{"compound": "YAu2", "space_group": "I4/mmm", "system": "(001) surface, 4.5 Å film", "method": "DFT (LDA)", "vacuum work function [eV]": 4.86}
{"compound": "double perovskite Ba2MgO6Te", "method": "HISS", "calculated largest energy gap near the Fermi level [eV]": 5.443, "calculated HOMO-LUMO gap [eV]": 5.443}
{"compound": "SrGaSiH", "space_group": "P3m1", "system": "(11-20) surface, 4.2 Å film", "method": "DFT-r2SCAN", "conduction band minimum below the vacuum level [eV]": 3.11}
{"compound": "BSi2P", "space_group": "I-42d", "system": "(110) surface, 15.8 Å film", "method": "DFT-HSE06", "conduction band minimum below the vacuum level [eV]": 4.81}